Computed values

Crystal; Symmetry; Case; Method; Density of states within about 0.4 eV of the Fermi level [states/eV per atom]
hexagonal Ni2BaGe; No. 194; tin-on-germanium substitution, 1-in-8 replacement; r2SCAN+SOC; 0.675
Ge2Si5C; P3m1; neutral Ge-on-Si antisite (site 2 of 5), 32-atom cell; GFN1-xTB (tight binding); 0.166
tetragonal Al2CuAu7; No. 139; neutral copper antisite on the gold site (11-fold site), simulation box of 30 atoms; BEEF-vdW; 0.312
ZrTiZnGa; I-4m2; -; HSE12s; 0.607